With r2SCAN, we obtain for a near-interface O vacancy in SiO$_2$/4H-SiC(1$\bar{1}$00) (5.5 Å into the amorphous SiO2 from interface 1, at a site bonded to 2 Si) (remark: one site in one model; one charge is only metastable; the same calculation in HSE06 missed its lab check) a Fermi level above the 4H-SiC VBM at which charge states +1 and 0 have equal formation energy of -0.13 eV.